Simulation summary

compound & symmetry & system & method & AMSET input static dielectric constant ε$_0$ & effective POP energy [meV] \\
\hline
trigonal Mg$_3$Sb$_2$ & - & temperature: 900, bands: hse06, carriers: holes, doping: 19 & phonons at Γ and the response to a field (r2SCAN) & 26.8 & 26 \\
ordered SnTe$_{0.2}$S$_{0.8}$ & Cmc2$_1$ & temperature: 600, bands: hse06, carriers: holes, doping: 19 & phonons at Γ and the response to a field (r2SCAN) & 22.2 & 26 \\
TlBiS$_2$ & R$\bar{3}$m & temperature: 600, bands: hse06, carriers: electrons, doping: 19 & phonons at Γ and the response to a field (r2SCAN+rVV10) & 85.1 & 26 \\
PbBi2Te4 & R-3m & temperature: 600, bands: hse06, carriers: holes, doping: 19 & phonons at Γ and the response to a field (r2SCAN+rVV10) & 69.1 & 16 \\
Ag$_3$Au$_3$Ge$_4$Si$_6$P$_{12}$ & R3m & temperature: 900, bands: hse06, carriers: holes, doping: 19 & phonons at Γ and the response to a field (r2SCAN) & 20.8 & 16 \\
WRe2Te4 & P-1 & temperature: 600, bands: hse06, carriers: electrons, doping: 19 & phonons at Γ and the response to a field (r2SCAN+rVV10) & 15.9 & 20 \\
ordered NaInBiSb$_{2.5}$As$_{0.5}$ & Pm & - & phonons at Γ and the response to a field (r2SCAN) & 19.3 & 15 \\
Te$_8$S & C2 & temperature: 300, bands: hse06, carriers: holes, doping: 19 & phonons at Γ and the response to a field (r2SCAN+rVV10) & 35.1 & 12 \\
Li3Ti4Ir4CuSi4 & P-43m & temperature: 900, bands: hse06, carriers: holes, doping: 19 & phonons at Γ and the response to a field (r2SCAN) & 34.0 & 28 \\
Cd$_2$Sn$_3$O$_8$ & C2/m & temperature: 900, bands: hse06, carriers: electrons, doping: 19 & phonons at Γ and the response to a field (r2SCAN) & 10.1 & 56 \\
Pb$_2$P$_2$Se$_6$ & R$\bar{3}$ & temperature: 600, bands: hse06, carriers: holes, doping: 19 & phonons at Γ and the response to a field (r2SCAN) & 18.3 & 14 \\
Sn$_3$As$_4$ & P$\bar{4}$3m & temperature: 900, bands: hse06, carriers: electrons, doping: 19 & phonons at Γ and the response to a field (r2SCAN) & 17.0 & 24 \\
RbGe$_3$As$_3$ & Pnma & temperature: 300, bands: hse06, carriers: holes, doping: 19 & phonons at Γ and the response to a field (r2SCAN) & 10.6 & 12 \\
AgCuSiTe$_3$ & Cc & temperature: 600, bands: hse06, carriers: electrons, doping: 19 & phonons at Γ and the response to a field (r2SCAN) & 14.6 & 21 \\
Ag2CdSnSe4 & I-4 & temperature: 300, bands: hse06, carriers: holes, doping: 19 & phonons at Γ and the response to a field (r2SCAN) & 12.1 & 20 \\
HgCd$_2$SeS$_2$ & Cmc2$_1$ & - & phonons at Γ and the response to a field (r2SCAN+rVV10) & 12.1 & 24 \\
Na$_2$MgSi & P6$_3$/mmc & temperature: 600, bands: hse06, carriers: holes, doping: 19 & phonons at Γ and the response to a field (r2SCAN+rVV10) & 19.3 & 31 \\
AgBSe$_2$ & Pna2$_1$ & temperature: 900, bands: hse06, carriers: electrons, doping: 19 & phonons at Γ and the response to a field (r2SCAN) & 10.0 & 27 \\
ordered GeAs$_{1.5}$P$_{0.5}$ & Pmm2 & temperature: 900, bands: hse06, carriers: holes, doping: 19 & phonons at Γ and the response to a field (r2SCAN+rVV10) & 12.9 & 26 \\
ordered HgW$_{1.5}$Mo$_{0.5}$Se$_3$S & R$\bar{3}$m & - & phonons at Γ and the response to a field (r2SCAN+rVV10) & 13.3 & 6 \\
Ga3PTe3 & Cc & temperature: 900, bands: hse06, carriers: holes, doping: 19 & phonons at Γ and the response to a field (r2SCAN) & 13.4 & 21 \\
Si$_2$Te$_3$ & C2/m & temperature: 900, bands: hse06, carriers: electrons, doping: 19 & phonons at Γ and the response to a field (r2SCAN) & 7.4 & 29 \\